[DFT-r2SCAN] IrCo2Cu2Al5 intermetallic in C2/m: lattice constant a = 11.96 Å, lattice constant b = 3.981 Å, lattice constant c = 6.643 Å
[DFT-r2SCAN] indium gallium aluminum arsenide InGa3Al2As6 in C2, Zn_Ga defect (site 1 of 2), 1-in-12 replacement: lattice constant a = 12.81 Å, lattice constant b = 5.752 Å, lattice constant c = 8.098 Å, mean distance from the doped site to its 4 nearest neighbours = 2.454 Å, change in volume per atom = -0.120 %
[DFT-r2SCAN] C15 TiCo2 in Fd-3m, Ge_Ti defect, 25% Ge-doped: lattice constant a = 6.559 Å, mean distance from the doped site to its 16 nearest neighbours = 2.743 Å, change in volume per atom = -0.874 %
[DFT-r2SCAN] Pt9Pd2Zn in P4/mmm: lattice constant a = 3.903 Å, lattice constant c = 11.84 Å
[DFT-r2SCAN] lanthanum thallium iodide LaTlI, Sc_La defect in a sheet, 1-in-8 replacement: lattice constant a = 4.700 Å, height between the outermost atoms = 8.375 Å, change in area per atom = -1.591 %
[DFT-r2SCAN] α-hafnium: lattice constant a = 3.195 Å, lattice constant c = 5.031 Å, density = 13.33 g/cm³, mean distance to the nearest neighbour = 3.119 Å, shortest distance between two atoms = 3.119 Å [observed: a = 3.195, c = 5.051 Å (hcp), density = 13.3 g/cm³ (hcp, 298 K)]
[DFT-r2SCAN] In2GaTeSe2, two-dimensional structure: lattice constant a = 4.050 Å, lattice constant b = 21.05 Å, height between the outermost atoms = 5.470 Å
[DFT-HSE06] K3H2F in P-3m1: lattice constant a = 3.924 Å, lattice constant c = 9.633 Å, density = 1.788 g/cm³, mean distance to the nearest neighbour = 2.764 Å, mean distance from F to its 6 nearest neighbours = 2.723 Å
[DFT-r2SCAN] Ba2ZnAl intermetallic in R3m: lattice constant a = 4.551 Å, lattice constant c = 27.54 Å
[DFT-r2SCAN] barium silver antimonide BaAg3Sb2 in C2/m: lattice constant a = 17.63 Å, lattice constant b = 4.674 Å, lattice constant c = 8.382 Å, density = 7.464 g/cm³, mean distance to the nearest neighbour = 2.931 Å, β of the conventional cell = 114.8 °
[DFT-r2SCAN] Y6In5Ga in Cmmm: lattice constant a = 5.275 Å, lattice constant b = 15.82 Å, lattice constant c = 7.437 Å, density = 6.300 g/cm³, mean distance to the nearest neighbour = 3.189 Å, shortest distance between two atoms = 3.157 Å
[DFT-r2SCAN] CrTi2NbN4 in R3m: lattice constant a = 3.008 Å, lattice constant c = 29.60 Å